Calculated properties

CH2CHC/Ir(211); RPBE//rev-vdW-DF2 (remark: the same calculation in rev-vdW-DF2 missed its lab check); formation energy (against CH4(g) and H2(g)) 3.14 eV
atomic H on acac-precovered Ru(0001) (2.5 acac/nm²), 1.59 nm² cell, acac: acetylacetonate; RPBE//rev-vdW-DF2 (remark: the same calculation in rev-vdW-DF2 missed its lab check on clean surfaces); formation energy (against H2(g)) -0.54 eV